DFT results

compound, case, functional, remark, result
"WO2Cl2 + Si2H6 → W(SiH3O)2Cl2 (addition, gas phase)", -, ωB97M-V//ωB97X-D3(BJ), not checked against measurements; spin-contaminated; strong spin-orbit coupling is left out, ΔH‡(298 K) relative to separated reactants on the singlet surface 201.8 kJ/mol
gas-phase reaction SiH2I2 + HCOOH → SiHI2OCHO + H2, -, PW6B95-D3(BJ)//ωB97X-D3(BJ), the same calculation in ωB97M-V missed its lab check on activation energies, ΔH‡(298 K) relative to separated reactants on the singlet surface 85.4 kJ/mol
gas-phase reaction TiH4 + H2O → TiH3(OH) + H2, -, ωB97M(2)//PBE0-D3(BJ), not checked against measurements; the reactants first form a complex; the barrier from the reactants' complex may be much higher, "enthalpy of activation, ΔH‡, at T = 298 K for a single step, with separated reactants as the zero of enthalpy -59.5 kJ/mol"
gas-phase reaction Cu(OEt) → Cu(OH) + C2H4, -, PBE0-D3(BJ), not checked against measurements, "ΔH‡ (298 K), one step 203.2 kJ/mol; STS − S_reactants at 298 K and 1 bar, single step -6 J/(mol K)"
gas-phase abstraction Ir(EtCp)(cod) + CH3 → Ir(cyclo[CH2CH2CHCHCH2CHCHCH])(EtCp) + CH4, "cod: 1,5-cyclooctadiene", PBE0-D3(BJ)//ωB97X-D3(BJ), the same calculation in ωB97M-V missed its lab check on activation energies, ΔH‡(298 K) relative to separated reactants on the doublet surface 19.2 kJ/mol
gas-phase reaction AsH2(OH) → AsH + H2O, -, CCSD(T)//PBE0-D3(BJ), not checked against measurements; the products need a change of spin, "ΔH‡ (298 K), one step 214.7 kJ/mol"
gas-phase reaction Ti(NHtBu)(NMe2)3 → Ti(NH2)(NMe2)3 + Me2C=CH2, -, r2SCAN-D4//PBE0-D3(BJ), not checked against measurements, "ΔH‡ (298 K), one step 268.2 kJ/mol"
the gas-phase ligand exchange Co(CH2CHCH2)(CO)3 + SiH2Cl2 → CoCl(CO)3 + SiH2ClCH2CHCH2, -, r2SCAN-D4//ωB97X-D3(BJ), "not checked against measurements; part of the path wasn't followed, so the barrier may be higher", ΔH‡(298 K) relative to separated reactants on the singlet surface 163.4 kJ/mol
gas-phase reaction Al(CH3CH(CH3)O)(CH3)2 + SiH3OH → Al(CH3CH(CH3)O)(OSiH3)(CH3) + CH4, "second reactant: a molecular model of a lone silanol, in its smallest model; surface modeled: silica", PW6B95-D3(BJ)//ωB97X-D3(BJ), not checked against measurements, ΔH‡(298 K) relative to separated reactants on the singlet surface -20.6 kJ/mol
gas-phase reaction MoO2Br2 + SiH3NHSiH3 → MoO(N(SiH3)2)(OH)Br2, second reactant: a molecular model of an imide bridge; surface modeled: silicon nitride, PBE0-D3(BJ)//ωB97X-D3(BJ), not checked against measurements, ΔH‡(298 K) relative to separated reactants on the singlet surface 84.5 kJ/mol
gas-phase reaction InEt3 + H2O → InEt2(OH) + C2H6, -, ωB97M(2)//PBE0-D3(BJ), not checked against measurements; the barrier from the reactants' complex may be much higher, "enthalpy of activation, ΔH‡, at T = 298 K for a single step, with separated reactants as the zero of enthalpy 34.6 kJ/mol"
the gas-phase ligand exchange SiF4 + Al(C2H5)3 → SiF3CH2CH3 + Al(C2H5)2F, -, r2SCAN-D4//ωB97X-D3(BJ), not checked against measurements, ΔH‡(298 K) relative to separated reactants on the singlet surface 19.9 kJ/mol
the gas-phase reaction ZrF4 + H2O → ZrF3(OH) + HF, -, ωB97M(2)//PBE0-D3(BJ), not checked against measurements; the saddle lies below the separated products; the barrier from the reactants' complex may be much higher, "enthalpy of activation, ΔH‡, at T = 298 K for a single step, with separated reactants as the zero of enthalpy 7.7 kJ/mol"
the gas-phase reaction GeF4 + NH3 → GeF3(NH2) + HF, -, r2SCAN-D4//PBE0-D3(BJ), not checked against measurements; the barrier from the reactants' complex may be much higher, "enthalpy of activation, ΔH‡, at T = 298 K for a single step, with separated reactants as the zero of enthalpy 25.1 kJ/mol"
the gas-phase reaction AsH2(NEtMe) → AsH3 + MeN=CHMe, -, CCSD(T)//ωB97M-V, not checked against measurements, "ΔH‡ (298 K), one step 250.0 kJ/mol"
gas-phase reaction Al(vinyl)3 → AlH(vinyl)2 + C2H2, -, PBE0-D3(BJ), not checked against measurements; the saddle lies below the separated products, "ΔH‡ (298 K), one step 197.1 kJ/mol; STS − S_reactants at 298 K and 1 bar, single step 7 J/(mol K)"
"MoO2I2 + SiH2Cl2 → MoO(SiH2ClO)ClI2 (addition, gas phase)", -, PBE0-D3(BJ)//ωB97X-D3(BJ), not checked against measurements, ΔH‡(298 K) relative to separated reactants on the singlet surface 61.9 kJ/mol
gas-phase reaction SiH3(NMe2) + NH3 → SiH3(NH2) + HNMe2, -, ωB97M-V//PBE0-D3(BJ), not checked against measurements; the barrier from the reactants' complex may be much higher, "enthalpy of activation, ΔH‡, at T = 298 K for a single step, with separated reactants as the zero of enthalpy 106.1 kJ/mol; ΔG‡ (298 K, 1 bar), one step, relative to separated reactants 155 kJ/mol; ΔG‡ (500 K, 1 bar), one step, relative to separated reactants 189 kJ/mol; ΔG‡ (700 K, 1 bar), one step, relative to separated reactants 221 kJ/mol"
the gas-phase reaction Ga(NHMe)3 → GaH(NHMe)2 + HN=CH2, -, ωB97M(2)//PBE0-D3(BJ), not checked against measurements, "ΔH‡ (298 K), one step 200.1 kJ/mol"
gas-phase reaction Ir(C5Me5)(C2H4)2 + NH3 → Ir(NH2)(C2H4)2 + C5Me5H, -, PBE0-D3(BJ)//ωB97M-V, not checked against measurements; the saddle lies below the separated products; the barrier from the reactants' complex may be much higher, "enthalpy of activation, ΔH‡, at T = 298 K for a single step, with separated reactants as the zero of enthalpy 189.5 kJ/mol"
gas-phase silylation Ni(acac)2 + Si2H6 → Ni(SiH3)(acac) + SiH3OC(CH3)(CHC(CH3)(O)), acac: acetylacetonate, r2SCAN-D4//ωB97X-D3(BJ), not checked against measurements; the saddle lies below the separated products; a ground state's spin is unsure, enthalpy barrier at 298 K with respect to the free reactants on the triplet potential energy surface 73.4 kJ/mol
the gas-phase reaction Zn(OEt)2 + H2O → Zn(OH)(OEt) + EtOH, -, PBE0-D3(BJ), not checked against measurements; the saddle lies below the separated products; the reactants first form a complex; the barrier from the reactants' complex may be much higher, "enthalpy of activation, ΔH‡, at T = 298 K for a single step, with separated reactants as the zero of enthalpy -27.7 kJ/mol; activation entropy at 298 K and 1 bar for a single step, relative to separated reactants -155 J/(mol K)"
the gas-phase reaction ZnH(SMe) → Zn + MeSH, -, PBE0-D3(BJ), not checked against measurements, "ΔH‡ (298 K), one step 242.2 kJ/mol; STS − S_reactants at 298 K and 1 bar, single step 3 J/(mol K)"
gas-phase reaction Ni(EtCp)2 + HF → Ni(EtCp)F + EtCpH, -, ωB97M(2)//PBE0-D3(BJ), not checked against measurements; the saddle lies below the separated products; far from the other functionals; the barrier from the reactants' complex may be much higher, "enthalpy of activation, ΔH‡, at T = 298 K for a single step, with separated reactants as the zero of enthalpy 90.7 kJ/mol"
gas-phase reaction ZnH(NH2) → Zn + NH3, -, ωB97M(2)//PBE0-D3(BJ), not checked against measurements, "ΔH‡ (298 K), one step 285.0 kJ/mol"
gas-phase reaction Ir(iPr-amd)(chd) + H2 → IrH(chd) + HiPr-amd, "chd: 1,3-cyclohexadiene, iPr-amd: N,N'-diisopropylacetamidinato", PBE0-D3(BJ), not checked against measurements; the saddle lies below the separated products; oxidative addition wasn't searched, "enthalpy of activation, ΔH‡, at T = 298 K for a single step, with separated reactants as the zero of enthalpy 39.0 kJ/mol; activation entropy at 298 K and 1 bar for a single step, relative to separated reactants -133 J/(mol K)"
gas-phase reaction Rh(EtCp)(chd) → Rh(cyclo[CH2CHCHCHCHCH]) + cyclo[C(CH2CH3)CHCH2CHCH], "chd: 1,3-cyclohexadiene", ωB97M-V//PBE0-D3(BJ), "this method missed its lab check on main-group barriers; the saddle lies below the separated products; a bond opens before this saddle, over an unknown barrier", enthalpy of activation at 298 K for a single step 315.2 kJ/mol
gas-phase reaction SiH(NMe2)3 + H2O → SiH(NMe2)2(OH) + HNMe2, -, ωB97M-V//PBE0-D3(BJ), not checked against measurements; the barrier from the reactants' complex may be much higher, "enthalpy of activation, ΔH‡, at T = 298 K for a single step, with separated reactants as the zero of enthalpy 66.8 kJ/mol; ΔG‡ (298 K, 1 bar), one step, relative to separated reactants 115 kJ/mol; ΔG‡ (500 K, 1 bar), one step, relative to separated reactants 148 kJ/mol; ΔG‡ (700 K, 1 bar), one step, relative to separated reactants 180 kJ/mol"
gas-phase reaction BMe2(O2CH) → BHMe2 + CO2, -, CCSD(T)//PBE0-D3(BJ), not checked against measurements, "ΔH‡ (298 K), one step 147.5 kJ/mol"
gas-phase reaction Al(CH3CH(CH3)O)(CH3)2 + Si(OH)(OSiH3)3 → Al(CH3CH(CH3)O)(CH3)(OH) + Si(CH3)(OSiH3)3, second reactant: a molecular model of a lone silanol; surface modeled: silica, PW6B95-D3(BJ)//ωB97X-D3(BJ), not checked against measurements, ΔH‡(298 K) relative to separated reactants on the singlet surface 10.4 kJ/mol
gas-phase reaction HfCl4 + Si(OCH3)(OSiH3)3 → Hf(OSi(OSiH3)3)Cl3 + CH3Cl, second reactant: a molecular model of a methoxy group; surface modeled: silica, ωB97M-V//ωB97X-D3(BJ), "not checked against measurements; another of the model's groups binds in the highest saddle, which may lie too low", ΔH‡(298 K) relative to separated reactants on the singlet surface 128.2 kJ/mol
gas-phase reaction SiH2(NHtBu)2 + H2O → SiH(NHtBu)2(OH) + H2, -, r2SCAN-D4//PBE0-D3(BJ), not checked against measurements; the barrier from the reactants' complex may be much higher, "enthalpy of activation, ΔH‡, at T = 298 K for a single step, with separated reactants as the zero of enthalpy 105.7 kJ/mol"